{"compound": "α-cristobalite SiO2(101) surface with 4.9 single silanol groups per nm²", "system": "band of the antisymmetric C-H stretch of CH3 bonded to N (the 2nd highest in wavenumber of 3 such; one mode per cell) at the reacting site after the step O-H* + Mo(NtBu)2(NMe2)2 → O-Mo(NtBu)2(NMe2)* + HNMe2, 1.6 nm² cell", "method": "GGA-PBEsol", "remark": "not checked against measurements; the product may have lower forms; rough, from few k-points", "infrared intensity (per cell, summed over both in-plane directions) [km/mol]": 10}
{"compound": "electron-impact ionization of [GaF3]2(g) with fragmentation (ion: GaF3⁺, neutral: GaF3, outgoing electrons: 2)", "method": "PBE0-D3(BJ)//ωB97X-D3(BJ)", "remark": "not checked against measurements", "thermochemical threshold energy at 0 K [eV]": 15.33}